Calculated properties

Compound  Symmetry  Case  Method  Remark  Result
2H-WS2  P6_3/mmc, hexagonal  neutral vacant sulfur site, 24-atom simulation cell, S-rich chemical potentials  PET-OMat-S+D3(BJ) (machine-learned potential)  -  E_form 3.57 eV
HfRh3  Pm-3m  neutral Rh vacancy, 32-atom cell, Rh-rich  PBE  -  E_form 2.48 eV
L12 FeNi3  -  neutral vacant iron site, supercell size: 32 atoms  PBE  -  density of states within about 0.4 eV of the Fermi energy 0.889 states/eV per atom; spin polarization near the Fermi level -54.97 %; net spin magnetic moment per cell 35.2 μB; max. atomic spin moment ms 2.904 μB
trigonal Ge5Si  P3m1, trigonal  phosphorus atom occupying a silicon lattice site (site 2 of 2), 1 in every 6 substituted  HSEsol  doubtful: the moment doesn't fit the electron count, so bands are partly filled on this k-mesh  calculated energy of the lowest unoccupied state relative to the highest occupied state 0.000 eV; net spin magnetic moment per cell 0.500 μB; max. atomic spin moment ms 0.027 μB
tetragonal Ni4ScN5  P4/mmm, tetragonal  -  r²SCAN  -  density of states within about 0.4 eV of the Fermi energy 0.856 states/eV per atom; spin polarization near the Fermi level 2.75 %; max. atomic spin moment ms 0.285 μB
rhombohedral Cd3MgSSe3  R3m, rhombohedral  (11-20) slab, 6.4 Å thick film  RPBE  -  calculated band-gap energy 2.13 eV
AgLi  -  (110)-cut slab, thickness t ≈ 11 Å  PBEsol  -  density of states within about 0.2 eV of the Fermi energy 0.307 states/eV per atom
WSi2  -  (110)-cut slab, thickness t ≈ 11 Å  PBEsol  -  cell length a 4.531 Å; cell length b 7.820 Å; ⟨dNN⟩ 2.536 Å; thickness t measured between outermost atomic centres 9.143 Å